Simulation summary

crystal  method  remark  log10 of the rate constant of the forward reaction in s⁻¹ at 200 °C  log10 of the rate constant of the forward reaction in s⁻¹ at 300 °C  log10 of the rate constant of the forward reaction in s⁻¹ at 400 °C  log10 kb(300 °C) in s⁻¹, backward reaction  log₁₀ of the surface reaction probability per collision from the gas phase at 300 °C
the reaction [CH3][N]1[SiH]2[N]([CH3])[C]12[CH3]* → cyclo[C(CH3)N(CH3)SiHN(CH3)]* on Co(0001)  harmonic transition-state theory on optB88-vdW//rev-vdW-DF2  the same calculation in rev-vdW-DF2 missed its lab check on barriers; it probably has a faster way to split; an earlier saddle may be higher; further bonds break past the saddle  3.4  4.4  5.1  10.2  0.0